First-principles data

Formula; Space group; System; Theory; Lattice constant a [Å]; Lattice constant c [Å]; Density [g/cm³]; Mean distance to the nearest neighbour [Å]; Shortest distance from S to its first shell of neighbours [Å]; Longest distance from S to its first shell of neighbours [Å]
CdTl4P4S; R3m, #160; at 0.5 GPa; r²SCAN; 4.245; 51.95; 6.671; 2.581; 2.607; 2.608